DFT results

- CO adsorbed on the AlCl-precovered (5.5 nm⁻²), Al/Co-terminated CoAl(110) surface, slab area 0.91 × 10⁻¹⁴ cm² per cell: rev-vdW-DF2 nearest surface Co distance from adsorbate C 1.73 Å, C-O bond length of the adsorbed species 1.16 Å